DFT results

According to r²SCAN, Ca3Pt2Sn7 (Cmmm) has a Fermi-level density of states of 0.43 per eV per atom.

According to r²SCAN, BaCaMgZn (F-43m) has a formation energy per atom of -0.06 eV atom⁻¹.

At the r²SCAN level, Ti8Al4C3O (P-3m1) shows an ωp of 3.30 eV, a r.m.s. Fermi speed of 4.03 ×10⁵ m/s, a ρλ of 19.2 ×10⁻¹⁶ Ω m², a minimum plasma frequency of 1.00 eV, a maximum plasma frequency of 3.97 eV and a resistivity–mean free path product along the best axis of 13.3 ×10⁻¹⁶ Ω m².

According to r²SCAN, the 193Ir nuclear gamma resonance (NGR) spectrum of scandium iridium aluminum silicide Sc2Ir5AlSi2 (No. 127) has an average Mössbauer isomer shift (IS) referenced to iridium metal of 0.04 mm/s.

At the r²SCAN level, Zr6CI12 (R-3) shows a r2SCAN band gap without spin-orbit coupling of 0.33 eV.

According to r²SCAN, Sr2CaAl9 intermetallic (No. 166) has a B0 of 58 GPa.

According to r²SCAN, Hf3Mn2Si4 (C2/m) has a N(EF) including spin-orbit coupling of 0.49 per eV per atom and a cohesive energy including spin-orbit coupling of 5.39 eV atom⁻¹.

At the r²SCAN level, BaPt2Cu intermetallic (No. 166) shows an imaginary part of the interband dielectric function at 0.5 eV of 18, an imaginary part of the interband dielectric function at 0.75 eV of 15, an imaginary part of the interband dielectric function at 1 eV of 13, an imaginary part of the interband dielectric function at 1.25 eV of 11, an imaginary part of the interband dielectric function at 1.5 eV of 8.5 and an imaginary part of the interband dielectric function at 2 eV of 8.1.